First-principles data

a-HfO₂ dielectric layer contacted on both sides by TaN(001), the stack's interface 2 by DFT (r2SCAN) (remark: one small model of the interface; the same calculation in HSE06 failed its lab check) → oxide conduction band minimum relative to the Fermi level 0.78 eV
stack of monoclinic ZrO2(010) between TiN(001) electrodes, the stack's interface 1 by LAK (remark: one small model of the interface; the same calculation in HSE06 failed its lab check) → oxide conduction band minimum relative to the Fermi level 0.39 eV
stack of monoclinic HfO2(010) between TiN(001) electrodes with 7.5 more O per nm², the stack's interface 1 by DFT (r2SCAN) (remark: one small model of the interface; the same calculation in HSE06 failed its lab check) → oxide conduction band minimum relative to the Fermi level 1.93 eV
W(110)/amorphous Al₂O₃/W(110) structure with its oxygen content raised by 6.2 atoms per nm², the stack's interface 2 by DFT (PBEsol) (remark: one small model of the interface; the same calculation in HSE06 failed its lab check) → oxide conduction band minimum relative to the Fermi level 0.79 eV
stack of orthorhombic Hf0.5Zr0.5O2 between W(001) electrodes with 6.0 more O per nm², the stack's interface 2 by LAK (remark: one small model of the interface; the same calculation in HSE06 failed its lab check) → oxide conduction band minimum relative to the Fermi level 1.74 eV
a stack of monoclinic HfO2(010) between Mo(110) electrodes, interface 2 by DFT (PBEsol) (remark: one small model of the interface; the same calculation in HSE06 failed its lab check) → oxide conduction band minimum relative to the Fermi level 0.90 eV
a stack of amorphous HfO2 between W(110) electrodes, interface 2 by hybrid DFT (HSE06) (remark: one small model of the interface; this method failed its lab check) → oxide conduction band minimum relative to the Fermi level 1.48 eV
stack of monoclinic HfO2(001) between TaC(001) electrodes, the stack's interface 2 by LAK (remark: one small model of the interface; the same calculation in HSE06 failed its lab check) → oxide conduction band minimum relative to the Fermi level 0.74 eV
stack of monoclinic HfO2(001) between Ti3AlC(001) electrodes, the stack's interface 2 by LAK (remark: one small model of the interface; the same calculation in HSE06 failed its lab check) → oxide conduction band minimum relative to the Fermi level 0.70 eV